According to DFT-r2SCAN, TiWTc2 (F-43m) has a crystal density of 11.90 g/cc, a decomposition energy (negative if stable) of 291 meV atom⁻¹, a cohesive energy per atom of 6.46 eV per atom and a density of states at the Fermi energy of 0.84 per eV per atom.
At the DFT-r2SCAN level, tetragonal B₅BaC (P4mm) shows a crystal density of 4.66 g/cc, a decomposition energy (negative if stable) of 150 meV atom⁻¹, a cohesive energy per atom of 6.10 eV per atom and a density of states at the Fermi energy of 0.11 per eV per atom.